At the optB88-vdW//rev-vdW-DF2 level, the reaction Co(iPr-amd)* + H* → Co* + HiPr-amd* on Co/Si-terminated CoSi(100) (HiPr-amd: N,N'-diisopropylacetamidine, iPr-amd: N,N'-diisopropylacetamidinate) (remark: this method puts whole depositions too far uphill) shows a ΔrE for separately adsorbed species of 0.69 eV.